compound	space group	system	theory	remark	formation energy per atom [eV/atom]
Ag$_8$Ta	I4/mmm, tetragonal	-	DFT-LDA	doubtful: it includes the strain energy of another functional's geometry	0.2
MgNiPtTi	F$\bar{4}$3m, cubic	-	BEEF-vdW	-	-0.6
HfCu$_2$Se$_3$	C2/m, monoclinic	-	HSE	-	-0.9
InPdF$_6$	P2$_1$/c, monoclinic	-	GGA-PBEsol	-	-1.8
Sn$_2$InPd$_3$	P6/mmm, hexagonal	P6/mmm order with 30% unlike pairs	r2SCAN-L	doubtful: it includes the strain energy of another functional's geometry	-0.4
Sc$_2$GeCl$_2$	R$\bar{3}$m, rhombohedral	-	r²SCAN	doubtful: it includes the strain energy of another functional's geometry	-1.8
ordered TiS$_{0.5}$Se$_{1.5}$	-	atomically thin sheet	r²SCAN	-	-1.3
ordered Ba$_{0.5}$Sr$_{0.5}$HfO$_3$	P4/mmm, tetragonal	-	DFT-LDA	doubtful: it includes the strain energy of another functional's geometry	-3.7
In2Al2NAs3	P3m1	-	GGA-PBEsol	-	-0.1
CsLaSe$_2$	R$\bar{3}$m, rhombohedral	-	GGA-PBEsol	-	-1.8
Co3PtAl2	Cm	-	PET-OMat-S (machine-learned potential)	-	-0.3
ordered Zr$_{0.75}$Ti$_{0.25}$Se$_{0.5}$Te$_{1.5}$	P2/m, monoclinic	-	HSE06+D3(BJ)	doubtful: it includes the strain energy of another functional's geometry	-1.1
TaTi3V6W2	R-3m	R-3m order with 50% unlike pairs	r²SCAN	-	0.0
AlRu$_2$Ti$_3$	P4/mmm, tetragonal	-	PET-OMat-S (machine-learned potential)	-	-0.6
KInF3	R-3	-	SevenNet-l3i5 (machine-learned potential)	-	-2.6
C2H6Cl2STe	P21	-	SevenNet-l3i5+D3(BJ) (machine-learned potential)	-	-0.3
CoFeZr$_4$	I422, tetragonal	-	PET-OMat-S (machine-learned potential)	-	-0.2
Zn$_3$Mg$_2$Te$_2$O$_3$	P1, triclinic	-	HSE	-	-1.3
SrCu3Sn4O12	Im-3	-	r²SCAN	-	-1.7
Cr2MoS2Se4	P3m1	-	r²SCAN	doubtful: it includes the strain energy of another functional's geometry	-0.6
CuTi$_6$TeSe	P$\bar{6}$, hexagonal	-	r²SCAN	-	-0.5
Nb$_4$Ta$_2$As$_3$P$_3$	Cm, monoclinic	-	PET-OMAD-S (machine-learned potential)	-	-0.9
TaAgI$_6$	C2/m, monoclinic	-	rev-vdW-DF2	-	-0.7
ordered Ga$_{0.5}$Al$_{0.5}$Sb	Pmm2, orthorhombic	-	WC	doubtful: it includes the strain energy of another functional's geometry	-0.1
SnTi$_2$Ca$_2$O$_8$	C2/m, monoclinic	-	MACE-MPA-0+D3(BJ) (machine-learned potential)	-	-3.0
Ni$_2$Se$_3$	P2$_1$/m, monoclinic	-	r²SCAN	-	-0.3
IrMo$_3$Ta$_4$	Pmmm, orthorhombic	-	r2SCAN+SOC	-	-0.4
C$_4$H$_{10}$Te	P1, triclinic	-	HSE06+D3(BJ)	doubtful: it includes the strain energy of another functional's geometry	-0.1
Au$_8$TaZr	P4/m, tetragonal	-	r2SCAN+SOC	doubtful: it includes the strain energy of another functional's geometry	-0.2
CsVCl6	R-3m	-	r2SCAN+SOC	-	-1.5
ordered BaS$_{0.25}$Se$_{0.75}$	R$\bar{3}$m, rhombohedral	-	PET-MAD-S 1.6 (machine-learned potential)	-	-2.4
Sc$_4$CSeS$_2$	Imma, orthorhombic	Imma order with 46% unlike pairs	HSE	doubtful: it includes the strain energy of another functional's geometry	-1.7